DFT results

Crystal & Symmetry & Method & Average Lu-site bond length (13 nearest neighbors) [angstrom] \\
\hline
LaLu2Ni4Zn2 & C2/m & r²SCAN & 3.047 \\